First-principles data

r2SCAN run on CuIrCoGe (F-43m) finished: occupation n_4s per Ge atom = 1.4, mean energy of the filled germanium 4s states measured from the Fermi level = -10.39 eV, occupation n_4p per Ge atom = 3.1, mean energy of the filled germanium 4p states measured from the Fermi level = -5.20 eV
r2SCAN+rVV10 run on C3N3Cl3 (C2/c) finished: hydrostatic pressure coefficient of the energy gap = -148 meV/GPa, computed bandgap volume deformation potential αV = 1.83 eV, bulk modulus = 12.4 GPa
r2SCAN run on potassium hexafluorotantalate (Fm-3m) finished: computed minimum vertical gap between the valence and conduction bands = 7.26 eV, computed band gap in the presence of spin-orbit coupling = 7.10 eV
r2SCAN run on YGe (I4_1/amd) finished: Drude plasma frequency = 2.83 eV, rms Fermi velocity ⟨v_F²⟩^(1/2) = 3.23 ×10⁵ m/s, ρ·λ = 22.1 ×10⁻¹⁶ Ω m², smallest intraband plasma frequency = 2.31 eV, ħω_p (max) = 3.06 eV, ρλ along the most favorable axis = 19.2 ×10⁻¹⁶ Ω m²
r2SCAN run on Tb2B2C3 (Cmmm) finished: absorption cross section per unit volume of a small sphere in water from 400 to 700 nm = 18 μm²/μm³, absorption cross section per unit volume of a small sphere in water from 700 to 1350 nm = 6.9 μm²/μm³
r2SCAN run on Ga3Ni2Y (P6/mmm) finished: ε2^inter(3 eV) = 14, ε2^inter(5 eV) = 8.3
r2SCAN+rVV10 shifted to the HSE06 gap run on ZnNa2Br4 (Pnma) finished: refractive index in the long-wavelength limit = 1.73, optical dielectric constant = 2.99, real refractive index (589 nm) = 1.76, optical anisotropy Δn in the long-wavelength limit = 0.020, birefringence at a wavelength of 589 nm = 0.022, Abbe no. = 34
r2SCAN run on PdNbTa2 (P4/mmm) finished: elastic constant C11 = 272 GPa, elastic constant C12 = 196 GPa, elastic constant C13 = 153 GPa, elastic constant C33 = 285 GPa, elastic constant C44 = 66.2 GPa, elastic constant C66 = 60.7 GPa